We ran rev-vdW-DF2 on TiCpCl2 adsorbed on Si-terminated C54-TiSi2(111) and found that its d_min(Ti–Si), adsorbate Ti to surface Si is 2.62 Å, its shortest bond from adsorbate Ti to surface Ti is 3.39 Å, its d_min(Cl–Ti), adsorbate Cl to surface Ti is 2.73 Å, its r_max(Ti–C), adsorbate-internal bonds is 2.38 Å, its C-C bond length of the adsorbed species is 1.42 Å and its r_max(Ti–Cl), adsorbate-internal bonds is 2.33 Å.

We ran rev-vdW-DF2 on Ti(CH2)(CH3)Cp2 adsorbed on Si-terminated TiSi(210) (axes b < c < a) and found that its d_min(Ti–Si), adsorbate Ti to surface Si is 2.88 Å, its d_min(C–Si), adsorbate C to surface Si is 1.89 Å, its d_min(C–Ti), adsorbate C to surface Ti is 2.42 Å, its d_min(H–Ti), adsorbate H to surface Ti is 2.04 Å, its r_max(Ti–C), adsorbate-internal bonds is 2.45 Å and its maximum C–C bond distance in the adsorbate is 1.43 Å.